Calculated properties

* PCl3 adsorbed on hydroxylated α-Al2O3(0001), with 15.3 bridging OH per nm², coverage 0.73 per nm², reacted: split into PCl2 (on O) and HCl (with H from the surface, unbound), 1 P-Cl bond opened: HSE06-D3//r²SCAN+rVV10 (remark: not checked against measurements; other products may be lower) reactive chemisorption energy, gas-phase reference (negative = exothermic) -1.19 eV
* near-interfacial V_O in an amorphous Al2O3/SiO2 bilayer, both layers amorphous, layer: amorphous Al2O3, distance from interface 2: 0.5 Å, bonded atoms: 3 Al: r²SCAN (remark: one site in one model; a metastable level in HSE06; includes a wider rearrangement of the stack; not converged with the cell's size; a lower structure may be missing; the same calculation in HSE06 missed its lab check) Fermi level above the amorphous Al2O3 VBM at which charge states +2 and +1 have equal formation energy 3.11 eV